Simulation summary

HSE06 gives NiAs-type MnSe (P63/mmc) a largest atomic moment of 4.47 μB, a magnetisation of 0.00 T and a lead of parallel spins over the best other order of -123 meV per magnetic atom.
r2SCAN predicts that tetragonal Ba$_{2}$SrHg$_{2}$ (No. 127) has a largest atomic moment of 0.11 μB, a magnetisation of 0.04 T and a size of the spin polarisation at Fermi level of 12 %.
r2SCAN+U gives triclinic MnFeO$_{3}$ (No. 2) a largest atomic moment of 3.88 μB, a magnetisation of 0.23 T and a lead of parallel spins over the best other order of -147 meV per magnetic atom.
r2SCAN gives orthorhombic Nd$_{3}$Th$_{2}$C$_{4}$ (No. 71) (remark: 4f moments left out) a largest atomic moment of 0.06 μB, a magnetisation of 0.05 T and a size of the spin polarisation at Fermi level of 2 %.
r2SCAN predicts that orthorhombic ThMn$_{2}$SiC (No. 63) has a largest atomic moment of 2.69 μB, a magnetisation of 0.00 T, a size of the spin polarisation at Fermi level of 0.0 % and a lead of parallel spins over the best other order of -201 meV per magnetic atom.
r2SCAN+rVV10 gives orthorhombic Sr$_{2}$NbO$_{4}$ (No. 64) a largest atomic moment of 0.30 μB, a magnetisation of 0.00 T, a size of the spin polarisation at Fermi level of 0.0 % and a lead of parallel spins over the best other order of -8 meV per magnetic atom.
r2SCAN+U gives tetragonal potassium tetrafluoronickelate(II) (K$_{2}$NiF$_{4}$) (No. 139) a largest atomic moment of 1.73 μB, a magnetisation of 0.00 T and a lead of parallel spins over the best other order of -51 meV per magnetic atom. As measured, it has an ordered moment of 2 μB (K2NiF4 type, for Ni).
r2SCAN+rVV10 predicts that tetragonal ScMoCrGa (No. 131) has a largest atomic moment of 3.58 μB, a magnetisation of 0.00 T and a lead of parallel spins over the best other order of -269 meV per magnetic atom.
r2SCAN gives orthorhombic FeNiCuGe (No. 47) a largest atomic moment of 2.69 μB, a magnetisation of 0.00 T, a size of the spin polarisation at Fermi level of 0.0 % and a lead of parallel spins over the best other order of -38.3 meV per magnetic atom.
HSE06+D3 gives rhombohedral TlCrS$_{2}$ (No. 160) a largest atomic moment of 2.88 μB, a magnetisation of 0.43 T and a lead of parallel spins over the best other order of 0.0 meV per magnetic atom. Experiment gives TlCrS2 (phase not stated) a saturation moment per atom of 0.497 μB (powder, 3 K).
r2SCAN predicts that Rh2H3 (P-4m2) (remark: the magnetic order is undecided) has a largest atomic moment of 0.11 μB, a magnetisation of 0.09 T, a size of the spin polarisation at Fermi level of 40 % and a lead of parallel spins over the best other order of 0.9 meV per magnetic atom.
r2SCAN predicts that tetragonal Sc$_{2}$Fe$_{3}$Si$_{5}$ (No. 128) (remark: the magnetic order is undecided) has a largest atomic moment of 0.43 μB, a magnetisation of 0.00 T, a size of the spin polarisation at Fermi level of 0.0 % and a lead of parallel spins over the best other order of -4 meV per magnetic atom.
r2SCAN+rVV10 gives rhombohedral BiMnCrTe$_{4}$ (No. 160) a largest atomic moment of 4.40 μB, a magnetisation of 0.47 T, a size of the spin polarisation at Fermi level of 91 % and a lead of parallel spins over the best other order of 9 meV per magnetic atom.
r2SCAN+rVV10 gives KMn2AsSe (I4mm) a largest atomic moment of 3.97 μB, a magnetisation of 0.00 T and a lead of parallel spins over the best other order of -464 meV per magnetic atom.
r2SCAN+U+rVV10 predicts that hexagonal AuCrO$_{2}$ (No. 194) has a largest atomic moment of 2.46 μB, a magnetisation of 0.00 T and a lead of parallel spins over the best other order of -3.9 meV per magnetic atom.
r2SCAN gives tetragonal dicalcium nitride (Ca$_{2}$N) (No. 141) a largest atomic moment of 0.13 μB, a magnetisation of 0.14 T and a size of the spin polarisation at Fermi level of 50 %.
r2SCAN+U gives CrMoF6 (R-3) a largest atomic moment of 2.38 μB, a magnetisation of 0.00 T and a lead of parallel spins over the best other order of -8 meV per magnetic atom.
r2SCAN predicts that tetragonal Li$_{2}$MnInO$_{4}$ (No. 123) has a largest atomic moment of 3.28 μB, a magnetisation of 0.00 T, a size of the spin polarisation at Fermi level of 0.0 % and a lead of parallel spins over the best other order of -27 meV per magnetic atom.
r2SCAN predicts that tetragonal BaMoCoAs$_{2}$ (No. 119) has a largest atomic moment of 1.54 μB, a magnetisation of 0.00 T, a size of the spin polarisation at Fermi level of 0.0 % and a lead of parallel spins over the best other order of -25 meV per magnetic atom.
r2SCAN gives tetragonal LiFeIr$_{2}$ (No. 123) a largest atomic moment of 3.04 μB, a magnetisation of 0.00 T, a size of the spin polarisation at Fermi level of 0.0 % and a lead of parallel spins over the best other order of -91 meV per magnetic atom.
r2SCAN predicts that tetragonal BaNiS$_{2}$ (No. 129) has a largest atomic moment of 1.09 μB, a magnetisation of 0.00 T, a size of the spin polarisation at Fermi level of 0.0 % and a lead of parallel spins over the best other order of -48 meV per magnetic atom.
PBE gives trigonal CuTiSe$_{2}$ (No. 164) a largest atomic moment of 0.42 μB, a magnetisation of 0.09 T and a size of the spin polarisation at Fermi level of 21 %.
PBEsol predicts that rhombohedral Ti$_{2}$Be$_{3}$Zn (No. 166) has a largest atomic moment of 0.76 μB, a magnetisation of 0.36 T, a size of the spin polarisation at Fermi level of 2 % and a lead of parallel spins over the best other order of 24 meV per magnetic atom.
r2SCAN gives hexagonal Sr$_{3}$CoN$_{3}$ (No. 176) a largest atomic moment of 2.19 μB and a magnetisation of 0.00 T.